When an N atom (in C10H29N5Ta; bonded to 2 C and Ta; N-C 1.45 to 1.46 Å, N-Ta 1.99 Å) of reacted Ta(NMe2)5 (split into C8H23N4Ta (on N and Si), H (on N) and C2H6N (on Si)) on pristine (0001) facet of β-phase Si3N4 (adsorbed at an areal density of 0.67/nm²) is calculated with r²SCAN ΔSCF on r²SCAN+rVV10 geometries (remark: its lab check passed, but had no case like this; the surface is metastable, as it has a lower form; other products may be lower), the core-level N 1s binding energy (from the vacuum level of the adsorbate-free surface, calibrated to one measured line) is 404.43 eV, the core-level N 1s binding-energy shift (relative to the substrate's own line) is 1.79 eV, the initial-state part of the N 1s shift (relative to the substrate's own line) is 1.87 eV and the final-state (screening) part of the N 1s shift (relative to the substrate's own line) is -0.08 eV.

We ran HSE06 ΔSCF on r²SCAN+rVV10 geometries on an N atom (in C2H6N; bonded to 2 C, and to Si of the surface) of reacted Zr(NMe2)4 (split into C6H18FN3Zr (with F from the slab, on O and Si) and C2H6N (on Si)) on low-cristobalite SiO2(101) with surface fluorine at an areal density of 4.9 nm⁻² (adsorbed at an areal density of 0.61/nm²) (remark: its lab check passed, but had no case like this; other products may be lower) and found that its core-level N 1s binding energy (from the vacuum level of the adsorbate-free surface, calibrated to one measured line) is 405.23 eV.

We ran HSE06 ΔSCF on r²SCAN+rVV10 geometries on an N atom (in C9H17N2Zr; bonded to 2 C and Zr, and to Hf of the surface; one of 2 alike) of the adsorbed product of the step O-H* + ZrCp(NMe2)3 → O-Zr(C5H5)(NMe2)2* + HNMe2 on hydroxylated monoclinic HfO2(-111) surface (2.3 terminal OH/nm², 2.3 bridging OH/nm²) (adsorbed at an areal density of 0.76/nm²) (remark: its lab check passed, but had no case like this; the product may have lower forms) and found that its core-level N 1s binding energy (from the vacuum level of the adsorbate-free surface, calibrated to one measured line) is 403.12 eV.

We ran HSE06 ΔSCF on r²SCAN+rVV10 geometries on a surface N atom (bonded to 2 H, and to C of the adsorbate; 0.8 Å above the adsorbate-free surface's top heavy atom; one of 2 alike) beside reacted hexafluorobutadiene (turned into C4H4F6N2 (with H4N2 from the slab, on Si)) on Si(100)-(2×1), with one NH2 and one H on each dimer, and every NH2 on the same side of the row (coverage 0.85 per nm²) (remark: its lab check passed, but had no case like this; other products may be lower) and found that its core-level N 1s binding energy (from the vacuum level of the adsorbate-free surface, calibrated to one measured line) is 404.21 eV.

When an N atom (in a molecule with no bond to the surface; bonded to 2 C and Si) of intact adsorbed SiMe3(NMe2) on Ru(0001), with a full layer of H in fcc hollows (coverage 0.99 per nm²) is calculated with RPBE ΔSCF on r²SCAN+rVV10 geometries (remark: its lab check passed, but had no case like this; the hole is probably overscreened in this small cell), the core-level N 1s binding energy (from the Fermi level, calibrated to one measured line) is 397.91 eV.